Calculated properties

r2SCAN+U+rVV10 predicts that FeIrBr6 (space group P-31c) has a crystallographic density Dx of 5.68 g/cc and an E_hull (compound itself excluded from the hull) of -3 meV/atom.
DFT (r2SCAN) gives Ca2Cu7Al3 (space group P2/m) a crystallographic density Dx of 5.34 g/cc, an E_hull (compound itself excluded from the hull) of 5 meV/atom, an E_coh of 3.77 eV atom⁻¹ and a N(EF) of 0.45 per eV per atom.
r2SCAN+rVV10 gives Li3PS4 (space group I-42m) a crystallographic density Dx of 1.94 g/cc, an E_hull (compound itself excluded from the hull) of 9 meV/atom and an E_coh of 3.65 eV atom⁻¹.
DFT (r2SCAN) gives InSiTe3 (space group P-31m) a crystallographic density Dx of 5.32 g/cc, an E_hull (compound itself excluded from the hull) of -18 meV/atom and an E_coh of 3.09 eV atom⁻¹.
DFT (r2SCAN) predicts that LiGa (space group Fd-3m) has a crystallographic density Dx of 4.33 g/cc, an E_hull (compound itself excluded from the hull) of 11 meV/atom, an E_coh of 2.57 eV atom⁻¹ and a N(EF) of 0.08 per eV per atom.
DFT (r2SCAN) predicts that Zr3Mn4Si4 (space group Immm) has a crystallographic density Dx of 5.86 g/cc, an E_hull (compound itself excluded from the hull) of 34 meV/atom, an E_coh of 5.09 eV atom⁻¹ and a N(EF) of 0.40 per eV per atom.
r2SCAN+rVV10 predicts that ScGeTe4 (space group Cmc21) has a crystallographic density Dx of 5.85 g/cc, an E_hull (compound itself excluded from the hull) of 52 meV/atom, an E_coh of 3.62 eV atom⁻¹ and a N(EF) of 0.29 per eV per atom.
DFT (r2SCAN) predicts that PdGa2 (space group Fm-3m) has a crystallographic density Dx of 7.87 g/cc, an E_hull (compound itself excluded from the hull) of 20 meV/atom, an E_coh of 3.70 eV atom⁻¹ and a N(EF) of 0.35 per eV per atom.
r2SCAN+rVV10 gives ordered ZnTe0.8Se0.2 (space group P3m1) a crystallographic density Dx of 5.62 g/cc, an E_hull (compound itself excluded from the hull) of 23 meV/atom and an E_coh of 2.66 eV atom⁻¹.
DFT (r2SCAN) gives TiTaSb (space group I4/mmm) a crystallographic density Dx of 9.93 g/cc, an E_hull (compound itself excluded from the hull) of 5 meV/atom, an E_coh of 5.46 eV atom⁻¹ and a N(EF) of 0.54 per eV per atom.
DFT-PBEsol predicts that Cr3Ni12Zn (space group P4/mmm) has a crystallographic density Dx of 9.00 g/cc, an E_hull (compound itself excluded from the hull) of 23 meV/atom and a N(EF) of 1.11 per eV per atom.
DFT (r2SCAN) gives Zn15Hf16WO48 (space group P1) a crystallographic density Dx of 8.45 g/cc, an E_hull (compound itself excluded from the hull) of 112 meV/atom and an E_coh of 6.18 eV atom⁻¹.
DFT (r2SCAN) gives SrWO3 (space group Pm-3m) a crystallographic density Dx of 8.36 g/cc, an E_coh of 6.23 eV atom⁻¹ and a N(EF) of 0.258 per eV per atom.
DFT (r2SCAN) predicts that KVN2 (space group Pbca) has a crystallographic density Dx of 3.12 g/cc, an E_hull (compound itself excluded from the hull) of -192 meV/atom and an E_coh of 4.72 eV atom⁻¹.
r2SCAN+rVV10 gives EuCu (space group Pnma) a crystallographic density Dx of 7.41 g/cc, an E_hull (compound itself excluded from the hull) of -14 meV/atom, an E_coh of 3.37 eV atom⁻¹ and a N(EF) of 0.64 per eV per atom.
DFT (r2SCAN) gives Zr2Ni2GaSb (space group I-42d) a crystallographic density Dx of 7.55 g/cc, an E_hull (compound itself excluded from the hull) of -84 meV/atom and an E_coh of 5.12 eV atom⁻¹.
DFT (r2SCAN) gives MgHg4Te5 (space group I-4m2) a crystallographic density Dx of 6.92 g/cc, an E_hull (compound itself excluded from the hull) of 6 meV/atom and an E_coh of 1.86 eV atom⁻¹.
DFT (r2SCAN) predicts that Rb2InGe4As7 (space group Cm) has a crystallographic density Dx of 4.32 g/cc, an E_hull (compound itself excluded from the hull) of 134 meV/atom, an E_coh of 2.99 eV atom⁻¹ and a N(EF) of 0.12 per eV per atom.
DFT (r2SCAN) gives Bi5Ti2O12 (space group C2/m) a crystallographic density Dx of 8.28 g/cc, an E_hull (compound itself excluded from the hull) of 62 meV/atom, an E_coh of 4.76 eV atom⁻¹ and a N(EF) of 0.10 per eV per atom.
DFT (r2SCAN) gives Pt2PdSi (space group Pnma) a crystallographic density Dx of 14.79 g/cc, an E_hull (compound itself excluded from the hull) of 36 meV/atom, an E_coh of 5.60 eV atom⁻¹ and a N(EF) of 0.24 per eV per atom.
DFT (r2SCAN) predicts that KCu2S3 (space group Cmcm) has a crystallographic density Dx of 3.48 g/cc, an E_hull (compound itself excluded from the hull) of 29 meV/atom, an E_coh of 3.48 eV atom⁻¹ and a N(EF) of 0.35 per eV per atom.
DFT-PBEsol predicts that Ca7PdPt24O48 (space group Cmmm) has a crystallographic density Dx of 10.35 g/cc and an E_hull (compound itself excluded from the hull) of 4 meV/atom.
r2SCAN+U gives Ca3Co2Ge3O12 (space group Ia-3d) a crystallographic density Dx of 4.63 g/cc and an E_hull (compound itself excluded from the hull) of 0 meV/atom.
DFT (r2SCAN) predicts that LiAsN2 (space group Pna21) has a crystallographic density Dx of 4.21 g/cc, an E_hull (compound itself excluded from the hull) of 43 meV/atom and an E_coh of 3.76 eV atom⁻¹.